DFT results

gaseous NbHEt4⁻ (doublet, anion of: tetraethylhydridoniobium) was studied in ωB97X-D3(BJ), where its lowest Hirshfeld spin population on one ethyl ligand equals 0.04 and its highest Hirshfeld spin population on one ethyl ligand equals 0.07.